## trigonal Ag3 Mg1 Sc2 [#164]
r2SCAN results
C_abs/V of a small sphere in water (400–700 nm): 29 μm²/μm³
C_abs/V of a small sphere in water (700–1350 nm): 7.4 μm²/μm³

## orthorhombic Ge1 Ni1 Rh2 [#69]
r2SCAN results
C_abs/V of a small sphere in water (400–700 nm): 12 μm²/μm³
C_abs/V of a small sphere in water (700–1350 nm): 3.8 μm²/μm³

## tetragonal Al8 Fe4 Th1 [#139]
r2SCAN results
C_abs/V of a small sphere in water (400–700 nm): 12 μm²/μm³
C_abs/V of a small sphere in water (700–1350 nm): 3.8 μm²/μm³

## orthorhombic Cu2 In1 Sr2 [#71]
r2SCAN results
C_abs/V of a small sphere in water (400–700 nm): 32 μm²/μm³
C_abs/V of a small sphere in water (700–1350 nm): 4.6 μm²/μm³

## orthorhombic Ca1 Se3 Y2 [#71]
r2SCAN results
C_abs/V of a small sphere in water (400–700 nm): 29 μm²/μm³
C_abs/V of a small sphere in water (700–1350 nm): 22 μm²/μm³

## cubic Ba6 N1 S1 Sn2 [#225]
r2SCAN+rVV10 results
C_abs/V of a small sphere in water (400–700 nm): 15 μm²/μm³
C_abs/V of a small sphere in water (700–1350 nm): 3.5 μm²/μm³

## tetragonal In1 Sc6 Sn1 [#123]
r2SCAN results
C_abs/V of a small sphere in water (400–700 nm): 21 μm²/μm³
C_abs/V of a small sphere in water (700–1350 nm): 7.1 μm²/μm³

## monoclinic Ca3 Sb4 Zn2 [#12]
r2SCAN+rVV10 results
C_abs/V of a small sphere in water (400–700 nm): 11 μm²/μm³
C_abs/V of a small sphere in water (700–1350 nm): 4.8 μm²/μm³

## Sc6Ag5Au [Cmmm]
r2SCAN results
C_abs/V of a small sphere in water (400–700 nm): 27 μm²/μm³
C_abs/V of a small sphere in water (700–1350 nm): 10 μm²/μm³

## Ca2PdGa3Al4 [P-4m2]
r2SCAN results
C_abs/V of a small sphere in water (400–700 nm): 10 μm²/μm³
C_abs/V of a small sphere in water (700–1350 nm): 6.3 μm²/μm³

## tetragonal Al3 In1 La2 Pt4 [#115]
r2SCAN results
C_abs/V of a small sphere in water (400–700 nm): 26 μm²/μm³
C_abs/V of a small sphere in water (700–1350 nm): 5.7 μm²/μm³

## LaPd4Sb [Cmmm]
r2SCAN results
C_abs/V of a small sphere in water (400–700 nm): 22 μm²/μm³
C_abs/V of a small sphere in water (700–1350 nm): 5.5 μm²/μm³

## AgTiTe3 [P21/m]
r2SCAN+rVV10 results
C_abs/V of a small sphere in water (400–700 nm): 22 μm²/μm³
C_abs/V of a small sphere in water (700–1350 nm): 7.9 μm²/μm³

## tetragonal Al1 Ba1 Ca1 [#107]
r2SCAN results
C_abs/V of a small sphere in water (400–700 nm): 32 μm²/μm³
C_abs/V of a small sphere in water (700–1350 nm): 6.5 μm²/μm³

## half-Heusler YbPtSb
r2SCAN results
C_abs/V of a small sphere in water (400–700 nm): 8.1 μm²/μm³
C_abs/V of a small sphere in water (700–1350 nm): 11 μm²/μm³

## rhombohedral Ca4 In2 Zn1 [#166]
r2SCAN results
C_abs/V of a small sphere in water (400–700 nm): 27 μm²/μm³
C_abs/V of a small sphere in water (700–1350 nm): 7.7 μm²/μm³

## trigonal H1 N1 Ti2 [#156]
r2SCAN results
C_abs/V of a small sphere in water (400–700 nm): 17 μm²/μm³
C_abs/V of a small sphere in water (700–1350 nm): 4.9 μm²/μm³

## orthorhombic Au2 Pd8 Te1 [#71]
r2SCAN results
C_abs/V of a small sphere in water (400–700 nm): 19 μm²/μm³
C_abs/V of a small sphere in water (700–1350 nm): 4.4 μm²/μm³

## CrFe2Ni [I-4m2]
r2SCAN results
C_abs/V of a small sphere in water (400–700 nm): 9.2 μm²/μm³
C_abs/V of a small sphere in water (700–1350 nm): 3.6 μm²/μm³

## hexagonal Pt2 Sb1 Te2 [#194]
r2SCAN+rVV10 results
C_abs/V of a small sphere in water (400–700 nm): 14 μm²/μm³
C_abs/V of a small sphere in water (700–1350 nm): 4.6 μm²/μm³

## La2RhCu [Amm2]
r2SCAN results
C_abs/V of a small sphere in water (400–700 nm): 16 μm²/μm³
C_abs/V of a small sphere in water (700–1350 nm): 6.1 μm²/μm³

## orthorhombic Ga2 Mg1 Pd1 Sr1 [#44]
r2SCAN results
C_abs/V of a small sphere in water (400–700 nm): 21 μm²/μm³
C_abs/V of a small sphere in water (700–1350 nm): 4.9 μm²/μm³

## hexagonal Nd1 Rh1 Sn1 [#189]
r2SCAN results
C_abs/V of a small sphere in water (400–700 nm): 12 μm²/μm³
C_abs/V of a small sphere in water (700–1350 nm): 5.8 μm²/μm³

## orthorhombic Al3 Pd2 Pt3 [#71]
r2SCAN results
C_abs/V of a small sphere in water (400–700 nm): 21 μm²/μm³
C_abs/V of a small sphere in water (700–1350 nm): 4.8 μm²/μm³

## rhombohedral Au2 Ca1 In2 Mg2 [#166]
r2SCAN results
C_abs/V of a small sphere in water (400–700 nm): 26 μm²/μm³
C_abs/V of a small sphere in water (700–1350 nm): 5.0 μm²/μm³

## tetragonal Ir4 Nb4 Ru5 [#87]
r2SCAN results
C_abs/V of a small sphere in water (400–700 nm): 7.4 μm²/μm³
C_abs/V of a small sphere in water (700–1350 nm): 2.7 μm²/μm³

## tetragonal Ca2 Mg1 Pd1 Sr1 [#123]
r2SCAN results
C_abs/V of a small sphere in water (400–700 nm): 50 μm²/μm³
C_abs/V of a small sphere in water (700–1350 nm): 7.1 μm²/μm³

## tetragonal Sc1 Zn5 Zr4 [#123]
r2SCAN results
C_abs/V of a small sphere in water (400–700 nm): 13 μm²/μm³
C_abs/V of a small sphere in water (700–1350 nm): 4.7 μm²/μm³

## tetragonal Co3 Rh4 [#139]
r2SCAN results
C_abs/V of a small sphere in water (400–700 nm): 11 μm²/μm³
C_abs/V of a small sphere in water (700–1350 nm): 2.8 μm²/μm³

## cubic Ni1 Pd1 Zn2 [#225]
r2SCAN results
C_abs/V of a small sphere in water (400–700 nm): 22 μm²/μm³
C_abs/V of a small sphere in water (700–1350 nm): 6.1 μm²/μm³

## TiW7 [R-3m]
r2SCAN results
C_abs/V of a small sphere in water (400–700 nm): 12 μm²/μm³
C_abs/V of a small sphere in water (700–1350 nm): 4.1 μm²/μm³

## Chevrel phase LiMo6Se8 [R-3]
r2SCAN results
C_abs/V of a small sphere in water (400–700 nm): 7.5 μm²/μm³
C_abs/V of a small sphere in water (700–1350 nm): 3.1 μm²/μm³